First-principles data

PBEsol run on Ti4IrAu in P4/mmm, tetragonal, (110) surface, t_film = 4.3 Å finished: work function = 4.17 eV
PBEsol run on HfTi2VO8 in Immm (remark: without LO-TO splitting) finished: highest zone-center phonon frequency = 788 cm⁻¹
PBEsol run on Ba3ScHf2O9 in P-3m1, trigonal, neutral N(i), 30-atom supercell finished: largest shift of a host atom = 0.383 Å
HSE06 run on Ga3Al4BN8 in Cm, monoclinic, Pb(Ga) (site 2 of 2), substituted fraction x = 1/12 finished: substitution energy = 5.68 eV
PBEsol run on Au3Bi5Sb in P31m, trigonal, neutral V(Bi) (3-fold site), 27-atom supercell finished: mean outward shift of the defect site's first shell of neighbours = -0.011 Å, largest shift of a host atom = 0.159 Å
HSE06 run on orthorhombic perovskite barium metaplumbate, neutral Pb(Ba), 30-atom supercell finished: calculated widest gap near the Fermi level = 0.847 eV, calculated gap between filled and empty levels = 0.847 eV
r²SCAN run on scandium(III) selenide (Sc2Se3) in C2/m, monoclinic finished: lattice constant a = 6.678 Å, lattice constant b = 11.56 Å, lattice constant c = 6.674 Å
r2SCAN+D3(BJ)-ATM run on InGeS3, neutral V(In) in a sheet, 30-atom host supercell, chemical potentials taken from the elemental phases finished: formation energy = 1.97 eV